DFT results

When Ge$_{2}$N$_{4}$Sn [R3m, rhombohedral] is calculated with GGA-PBEsol, the electron effective mass is 0.15 m_0.
When perovskite potassium magnesium fluoride [Pm$\bar{3}$m, cubic] (under uniaxial strain of +3% in the [110] direction, other dimensions fixed) is calculated with GW (G0W0 from PBE), the calculated E$_{g}$ (direct) is 11.38 eV.
We ran DFT-LDA on Hf$_{3}$Ni$_{2}$Si$_{3}$ [Cmcm, orthorhombic] and found that its D(E) averaged from about 0.4 eV below to about 0.4 eV above E$_{F}$ is 0.482 states/eV per atom.
When BiSbSeTe$_{2}$ [R3m, rhombohedral] is calculated with PET-OMat-S+D3(BJ) (machine-learned potential), the formation energy per atom is -0.2 eV/atom.